Task: estimate the r²SCAN-D4//ωB97X-D3(BJ) result for the gas-phase dissociative ionization e⁻ + Te(NMe2)(OH) → Te(OH)⁺ + NMe2 + 2 e⁻ (remark: not checked against measurements).
Answer: thermodynamic threshold (T = 0 K) 10.31 eV

Q: What does B2GP-PLYP-D3(BJ)//ωB97X-D3(BJ) give for the NiCl + H⁺ + 2e⁻ channel in the electron ionization of gas-phase NiHCl (remark: not checked against measurements; spin-contaminated; an electronic state is unsure)?
A: The thermodynamic threshold (T = 0 K) is 16.46 eV.

Q: What does ωB97M-V//ωB97X-D3(BJ) give for the gas-phase dissociative ionization e⁻ + VCl3(OEt) → VCl3 + OEt⁺ (rearranged) + 2 e⁻ (remark: not checked against measurements)?
A: The thermodynamic threshold (T = 0 K) is 9.36 eV.

Q: What does PBE0-D3(BJ)//ωB97X-D3(BJ) give for the gas-phase ion-pair formation e⁻ + SiMe(OEt) → Si(OEt)⁺ + CH3⁻ + e⁻ (remark: not checked against measurements)?
A: The thermodynamic threshold (T = 0 K) is 9.35 eV.

Q: What does B2GP-PLYP-D3(BJ)//ωB97X-D3(BJ) give for the gas-phase dissociative ionization e⁻ + NiCp(OH) → NiCp + OH⁺ + 2 e⁻ (remark: not checked against measurements)?
A: The thermodynamic threshold (T = 0 K) is 16.41 eV.

Task: estimate the CCSD(T)//ωB97X-D3(BJ) result for the gas-phase dissociative electron attachment e⁻ + ZnMe(OMe) → ZnMe⁻ + OCH3 (remark: not checked against measurements).
Answer: thermodynamic threshold (T = 0 K) 3.04 eV

Task: estimate the PBE0-D3(BJ)//ωB97X-D3(BJ) result for dissociative electron ionisation of an isolated ZrFCl3 molecule into ZrCl3⁺, atomic fluorine and 2 outgoing electrons (remark: not checked against measurements).
Answer: thermodynamic threshold (T = 0 K) 14.18 eV

Task: estimate the CCSD(T)//ωB97X-D3(BJ) result for dissociative electron capture by gaseous GeHBr to give GeBr⁻ and atomic hydrogen (remark: not checked against measurements).
Answer: thermodynamic threshold (T = 0 K) 1.38 eV

Task: estimate the PBE0-D3(BJ)//ωB97X-D3(BJ) result for the gas-phase reaction e + ZrCl3(NCO) → NCO⁺ + ZrCl3 + 2e (remark: not checked against measurements).
Answer: thermodynamic threshold (T = 0 K) 16.72 eV

Q: What does B2GP-PLYP-D3(BJ)//ωB97X-D3(BJ) give for the gas-phase dissociative ionization e⁻ + SeH(OMe) → SeH + OCH3⁺ (rearranged) + 2 e⁻ (remark: not checked against measurements)?
A: The thermodynamic threshold (T = 0 K) is 9.28 eV.

Q: What does PBE0-D3(BJ)//ωB97X-D3(BJ) give for the gas-phase ion-pair formation e⁻ + AsH2Et → AsH2⁻ + C2H5⁺ + e⁻ (remark: not checked against measurements)?
A: The thermodynamic threshold (T = 0 K) is 9.50 eV.

Task: estimate the PBE0-D3(BJ)//ωB97X-D3(BJ) result for the gas-phase ion-pair dissociation e⁻ + NiHCl → NiH⁺ + Cl⁻ + e⁻ (remark: not checked against measurements).
Answer: thermodynamic threshold (T = 0 K) 8.45 eV

Q: What does ωB97M-V//ωB97X-D3(BJ) give for dissociative electron capture by gaseous ZnFBr to give ZnBr⁻ and atomic fluorine (remark: not checked against measurements)?
A: The thermodynamic threshold (T = 0 K) is 2.89 eV.

Task: estimate the ωB97M-V//ωB97X-D3(BJ) result for dissociative electron ionisation of an isolated SiH2(OH) molecule into SiH(OH)⁺, atomic hydrogen and 2 outgoing electrons (remark: not checked against measurements).
Answer: thermodynamic threshold (T = 0 K) 10.93 eV

Task: estimate the B2GP-PLYP-D3(BJ)//ωB97X-D3(BJ) result for the CClBr2 + H⁺ + 2e⁻ channel in the electron ionization of gas-phase CHClBr2 (remark: this method's mean absolute error is over its lab check's limit).
Answer: thermodynamic threshold (T = 0 K) 17.45 eV

Task: estimate the CCSD(T)//ωB97X-D3(BJ) result for the loss of H⁻ from AlH2F on gas-phase electron attachment to leave neutral AlHF (remark: not checked against measurements).
Answer: thermodynamic threshold (T = 0 K) 2.88 eV

Q: What does PBE0-D3(BJ)//ωB97X-D3(BJ) give for the gas-phase dissociative ionization e⁻ + TiCl(OEt) → TiCl + OEt⁺ (rearranged) + 2 e⁻ (remark: not checked against measurements)?
A: The thermodynamic threshold (T = 0 K) is 11.01 eV.

Q: What does r²SCAN-D4//ωB97X-D3(BJ) give for the gas-phase ion-pair formation e⁻ + GeMeF → GeF⁺ + CH3⁻ + e⁻ (remark: not checked against measurements)?
A: The thermodynamic threshold (T = 0 K) is 10.37 eV.

Q: What does r²SCAN-D4//ωB97X-D3(BJ) give for the gas-phase dissociative ionization e⁻ + SiF3(dmae) → SiF3 + dmae⁺ (rearranged) + 2 e⁻ (dmae: 2-dimethylaminoethoxo) (remark: not checked against measurements)?
A: The thermodynamic threshold (T = 0 K) is 10.31 eV.

Task: estimate the PBE0-D3(BJ)//ωB97X-D3(BJ) result for the gas-phase dissociative electron attachment e⁻ + SnCl2(NMe2)2 → SnCl2(NMe2) + NMe2⁻ (remark: not checked against measurements).
Answer: thermodynamic threshold (T = 0 K) 1.55 eV

Task: estimate the ωB97M-V//ωB97X-D3(BJ) result for the gas-phase dissociative electron attachment e⁻ + Si(OH)2(OEt) → Si(OH)2 + OEt⁻ (remark: not checked against measurements).
Answer: thermodynamic threshold (T = 0 K) 1.06 eV

Q: What does r²SCAN-D4//ωB97X-D3(BJ) give for the gas-phase ion-pair formation e⁻ + MgCl(NEt2) → Mg(NEt2)⁺ (rearranged) + Cl⁻ + e⁻ (remark: not checked against measurements)?
A: The thermodynamic threshold (T = 0 K) is 7.90 eV.

Q: What does ωB97M-V//ωB97X-D3(BJ) give for the gas-phase dissociative electron attachment e⁻ + Ti(MeCp)I3 → TiI3 + MeCp⁻ (remark: not checked against measurements)?
A: The thermodynamic threshold (T = 0 K) is 1.56 eV.

Task: estimate the ωB97M-V//ωB97X-D3(BJ) result for the gas-phase dissociative electron attachment e⁻ + Mg(iPr-amd)2 → Mg(iPr-amd)⁻ + iPr-amd (iPr-amd: N,N'-diisopropylacetamidinato) (remark: not checked against measurements).
Answer: thermodynamic threshold (T = 0 K) 4.10 eV

Q: What does r²SCAN-D4//ωB97X-D3(BJ) give for the loss of Cl⁻ from CrOCl2 on gas-phase electron attachment to leave neutral CrOCl (remark: not checked against measurements)?
A: The thermodynamic threshold (T = 0 K) is 0.28 eV.

Q: What does B2GP-PLYP-D3(BJ)//ωB97X-D3(BJ) give for the gas-phase dissociative electron attachment e⁻ + Cu(acac)(NH3) → Cu(NH3)⁻ + acac (acac: acetylacetonato) (remark: not checked against measurements)?
A: The thermodynamic threshold (T = 0 K) is 3.93 eV.

Task: estimate the r²SCAN-D4//ωB97X-D3(BJ) result for the gas-phase dissociative ionization e⁻ + HfH(NMe2)2 → HfH(NMe2)⁺ + NMe2 + 2 e⁻ (remark: not checked against measurements).
Answer: thermodynamic threshold (T = 0 K) 10.20 eV

Task: estimate the r²SCAN-D4//ωB97X-D3(BJ) result for the gas-phase dissociative electron attachment e⁻ + InCl2(SMe) → InCl2 + SMe⁻ (remark: not checked against measurements).
Answer: thermodynamic threshold (T = 0 K) 0.95 eV

Task: estimate the CCSD(T)//ωB97X-D3(BJ) result for the MoO2Cl + H⁺ + 2e⁻ channel in the electron ionization of gas-phase MoO2HCl (remark: not checked against measurements; some of this molecule's thresholds have a large triples correction).
Answer: thermodynamic threshold (T = 0 K) 16.58 eV

Q: What does PBE0-D3(BJ)//ωB97X-D3(BJ) give for dissociative electron ionisation of an isolated NiCl2(PH3) molecule into NiCl(PH3)⁺, atomic chlorine and 2 outgoing electrons (remark: not checked against measurements)?
A: The thermodynamic threshold (T = 0 K) is 11.16 eV.

Q: What does B2GP-PLYP-D3(BJ)//ωB97X-D3(BJ) give for the gas-phase dissociative electron attachment e⁻ + Rh(iPr-amd)(CO) → Rh(CO)⁻ + iPr-amd (iPr-amd: N,N'-diisopropylacetamidinato) (remark: not checked against measurements)?
A: The thermodynamic threshold (T = 0 K) is 1.93 eV.

Task: estimate the PBE0-D3(BJ)//ωB97X-D3(BJ) result for the gas-phase dissociative electron attachment e⁻ + HfBr(NMe2)2 → Hf(NMe2)2 + Br⁻ (remark: not checked against measurements).
Answer: thermodynamic threshold (T = 0 K) 1.39 eV